{"formula": "C2Nb3", "sg": "P4/mbm, No. 127", "xc": "PET-OMat-S (machine-learned potential)", "average volume per atom [Å^3/atom]": 12.4}
{"formula": "CdHgS4Zn2", "sg": "R3m, No. 160", "xc": "DFT (PBEsol)", "harmonic average of the effective mass of holes over crystal directions [m0]": 0.291, "shear modulus (VRH average) [GPa]": 22.64, "Young's modulus E in the Hill approximation [GPa]": 61.07, "C11 [GPa]": 98.81, "C12 [GPa]": 48.55}
{"formula": "N2TaTi2W", "sg": "P4mm, No. 99", "xc": "DFT (PBEsol)", "C33 [GPa]": 285.6, "C44 [GPa]": 99.10, "isotropically averaged Drude plasma energy [eV]": 4.774, "in-plane Drude plasma frequency [eV]": 5.673, "unscreened plasma frequency along c [eV]": 2.007, "directionally averaged resistivity–mean free path product [10⁻¹⁶ Ω m²]": 8.547}
{"formula": "MoNi3", "sg": "Pm-3n, No. 223", "xc": "PET-OMAD-S (machine-learned potential)", "lowest optical phonon frequency at Γ (imaginary shown as negative) [1/cm]": 88.06}
{"formula": "BTaTe", "sg": "R-3m, No. 166", "xc": "r²SCAN+D3(BJ)", "formation energy per atom [eV per atom]": -0.55}
{"formula": "Al3LaNi2", "sg": "P6/mmm, No. 191", "xc": "rMS-RPBEl", "calculated VBM–CBM gap [eV]": 0.00}
{"formula": "Al3LaPt2", "sg": "P6/mmm, No. 191", "xc": "r2SCAN meta-GGA", "lowest optical phonon frequency at Γ (imaginary shown as negative) [1/cm]": 86.52, "phonon-limited basal-plane resistivity at 300 K [μΩ-cm]": 29.45, "ρc (phonon-limited, 300 K) [μΩ-cm]": 18.00, "electron-phonon coupling constant λ": 0.831, "electron mean free path (EMFP) at 300 K [nm]": 6.358}
{"formula": "RbRhTe2", "sg": "R-3m, No. 166", "xc": "PET-MAD-S 1.6 (machine-learned potential)", "formation energy per atom [eV per atom]": -0.72}
{"formula": "zinc-blende InP", "sg": "F-43m", "case": "+2% biaxial strain in the (110) plane, other dimensions held", "xc": "CHGNet 0.3.0 (machine-learned potential)", "E(ε) − E(0) [meV/atom]": 6.531, "average in-plane stress (tensile positive) [GPa]": 1.861}
{"formula": "AgIn2PSe2", "sg": "I-4m2, No. 119", "xc": "PET-MAD-S 1.6 (machine-learned potential)", "average volume per atom [Å^3/atom]": 27.2}
{"formula": "BiMo3", "sg": "Pm-3n, No. 223", "xc": "DFT-LDA", "average volume per atom [Å^3/atom]": 16.7}
{"formula": "Al2Ga3N3P2", "sg": "R3m, No. 160", "xc": "HSE06 hybrid DFT", "average volume per atom [Å^3/atom]": 14.4}